Computed values

monoclinic Ta₁₂WO₃₃ (space group C2, no. 5) / r²SCAN+rVV10 / shear modulus: 80 GPa / Young's modulus: 210 GPa
L12 ScRh₃ / r2SCAN / shear modulus: 92 GPa / Young's modulus: 240 GPa
Li3YAs2 (space group P-3m1) / r2SCAN / shear modulus: 50 GPa / Young's modulus: 116 GPa
monoclinic K₂Dy(CO₃)(PO₄) (space group P2₁/m, no. 11) / r2SCAN / shear modulus: 9 GPa / Young's modulus: 26 GPa
B20 PtAl (space group P213) / r2SCAN / shear modulus: 83 GPa / Young's modulus: 219 GPa
RbReO4 (space group I41/a) / r2SCAN / shear modulus: 11 GPa / Young's modulus: 28 GPa
NaCaMgFeSi4O12 (space group C2) / r²SCAN+U / shear modulus: 72 GPa / Young's modulus: 179 GPa
orthorhombic LiCrVO₄ (space group Imma, no. 74) / r²SCAN+U / shear modulus: 68 GPa / Young's modulus: 174 GPa
triclinic Gd₃AuO₆ (space group P1̄, no. 2) / r2SCAN / shear modulus: 62 GPa / Young's modulus: 162 GPa
C6O2N4F6 (space group P21/c) / r²SCAN+rVV10 / shear modulus: 7 GPa / Young's modulus: 17 GPa
monoclinic Sc₅Zr₄N₁₀ (space group C2/m, no. 12) / r2SCAN / shear modulus: 151 GPa / Young's modulus: 367 GPa
tetragonal Ta₂W (space group I4/mmm, no. 139), no spin / r2SCAN / shear modulus: 63 GPa / Young's modulus: 174 GPa